[DFT-PBEsol] LaNiAl (P6̄2m): average volume per atom = 19.4 Å3/atom
[PET-MAD-S 1.6 (machine-learned potential)] CaMgGe (P4/nmm) (remark: without LO-TO splitting): highest Γ-point phonon frequency = 300 1/cm
[DFT (LDA)] NbSi (Cmcm), on the lattice of ZrSi: density of states N(E) averaged over approximately E_F ± 0.2 eV = 0.635 states/eV per atom, average band velocity magnitude at E_F = 4.614 10⁵ m/s
[DFT-PBEsol] TaNb₂ (P4/mmm): average volume per atom = 17.6 Å3/atom
[DFT-HSE06] L10 NiPt (P4/mmm) (remark: without LO-TO splitting): highest Γ-point phonon frequency = 224 1/cm
[GLLB-SC] InAl2Sb3 (Imm2) (remark: doubtful): average electron effective mass = 0.21 m0
[DFT-PBEsol] chalcopyrite BeGeP₂: bulk modulus K = 90 GPa
[DFT-PBEsol] Cs₂K₂BeBi₂ (R3m): average volume per atom = 46.3 Å3/atom
[DFT-PBEsol] ScHfZr₃ (Cm), +1.6% biaxial strain in the (001) plane: density of states N(E) averaged over approximately E_F ± 0.2 eV = 1.466 states/eV per atom, total energy per atom referenced to zero strain = 4.880 meV per atom, ⟨σ_∥⟩ (tension positive) = 2.053 GPa
[OFR2] Sr₂Lu₂Cu₂Se₃S₃ (Cm) (remark: doubtful: it includes the strain energy of another functional's geometry): alloy formation enthalpy from the Cmcm parent compounds SrLuCuSe₃ and SrLuCuS₃ = 3.435 meV per atom
[DFT-r2SCAN] MgYCu₂Si₂ (P3̄m1): heat of formation = -0.48 eV atom⁻¹
[DFT-r2SCAN] MoCrN (P4/nmm): average volume per atom = 10.6 Å3/atom
[DFT-PBEsol] CdZnSSe (P-4m2), on the lattice of MgZnSSe (remark: doubtful): one-third of the trace of the high-frequency dielectric tensor = 6.929, polarization-averaged long-wavelength refractive index = 2.632
[PET-MAD-S 1.6 (machine-learned potential)] CaSF (C2/m): heat of formation = -2.91 eV atom⁻¹
[rVV10] H2InBr5 (P1): average volume per atom = 27.6 Å3/atom
[DFT-PBEsol] Al₂BiSbTe₄ (P2/m), at 1 GPa: lowest optical-branch frequency at the BZ center (negative for an imaginary mode) = -31.33 1/cm